Computed values

Crystal; Symmetry; Method; Occupation n_3d per Fe atom; Fe 3d-band center vs. VBM (occupied states) [eV]; Occupation n_3d per Cr atom; Cr 3d-band center vs. VBM (occupied states) [eV]; Occupation n_3p per P atom; P 3p-band center vs. VBM (occupied states) [eV]
CrFe₅O₂₄P₆; R3; r2SCAN+U; 5.6; -6.51; 4.0; -2.21; 1.0; -5.72